DFT results

Cl5 O4 Re2 [#1], -0.75% biaxial strain in the (001) plane by r²SCAN+rVV10 -> maximum first-shell bond length around chlorine 2.303 Å, perpendicular strain ε⊥ along the (001) normal 0.525 %
CdBiO2Cl [P21/m], +0.5% uniaxial strain along [001] by PBE+D3(BJ) -> maximum first-shell bond length around chlorine 2.537 Å, average transverse strain -0.195 %
cotunnite (lead dichloride) [#62], +1.6% uniaxial strain along [100] by PBEsol -> maximum first-shell bond length around chlorine 3.104 Å, average transverse strain -0.450 %
Bi1 Cd1 Cl1 S2 [#62] by PBEsol -> maximum first-shell bond length around chlorine 2.676 Å
Cl1 Cs1 I2 Sn1 [#47], -1% uniaxial strain along [010] by PBE -> maximum first-shell bond length around chlorine 2.740 Å
Cl1 P1 Sc2 [#69], at 3 GPa by r²SCAN -> maximum first-shell bond length around chlorine 2.651 Å, volumetric strain -4.641 %
Cl6 Pb1 Si1 [#5], +1.2% uniaxial strain along [100] by PBE+D3(BJ) -> maximum first-shell bond length around chlorine 2.253 Å, average transverse strain -0.375 %
aluminum trichloride [#12], -2.25% biaxial strain in the (001) plane by PBE+D3(BJ) -> maximum first-shell bond length around chlorine 2.315 Å, perpendicular strain ε⊥ along the (001) normal 0.590 %
TiCl4 [P2/c], -2.4% biaxial strain in the (001) plane by PBE+D3(BJ) -> maximum first-shell bond length around chlorine 2.559 Å
As2 Cl2 Pt1 Zr1 [#10], at 3 GPa by r²SCAN+D3(BJ) -> maximum first-shell bond length around chlorine 2.539 Å, volumetric strain -5.251 %
hydrophilite (calcium dichloride) by PBEsol -> maximum first-shell bond length around chlorine 2.722 Å
Cu4ClI3 [Cm], at 1 GPa by PBEsol -> maximum first-shell bond length around chlorine 2.388 Å, volumetric strain -1.941 %
Au4 Cl3 N3 [#5], +2% uniaxial strain along [010] by PBEsol -> maximum first-shell bond length around chlorine 2.501 Å
niobium(IV) chloride [#12], at 1 GPa by PBE+D3(BJ) -> maximum first-shell bond length around chlorine 2.523 Å
Br1 Cl2 Pb1 Tl1 [#51], at 3 GPa by PBEsol -> maximum first-shell bond length around chlorine 3.114 Å, volumetric strain -13.03 %
Ag5PS4Cl2 [Amm2], +1.6% biaxial strain in the (010) plane by PBE -> maximum first-shell bond length around chlorine 2.708 Å, perpendicular strain ε⊥ along the (010) normal -1.376 %